Crystal, Theory, Remark, Energy of the singlet relative to the triplet [kJ/mol]
gaseous W(GeH3O)(OH)Cl2, r²SCAN-D4//ωB97X-D3(BJ), strong spin-orbit coupling is left out, 18.5
gaseous CuOI, PW6B95-D3(BJ)//ωB97X-D3(BJ), "the singlet is spin-contaminated, so the true gap may be twice this", 35.6
gaseous Re(CH3N(CH3)NH)Cl4, ωB97M-V//ωB97X-D3(BJ), "the singlet is spin-contaminated, so the true gap may be twice this; strong spin-orbit coupling is left out", 55.5